Simulation summary

At the PBEsol ΔSCF on r2SCAN+rVV10 geometries level, a C atom (in C6H17N2OZr; bonded to 3 H and N; C-N 1.44 Å) of the adsorbed product of the step O-Zr(NEtMe)3* + H2O → O-Zr(NEtMe)2(OH)* + HNEtMe (earlier: Zr(NEtMe)4 binds at O-H and loses NEtMe as HNEtMe) on α-cristobalite SiO$_{2}$(101) surface with 4.9 single silanol groups per nm² (adsorption density 0.61 nm⁻²) (remark: not checked against measurements; the product may have lower forms) shows a C 1s core-level shift with respect to C bound to 3 H and N in gaseous Zr(NEtMe)4 of -0.03 eV.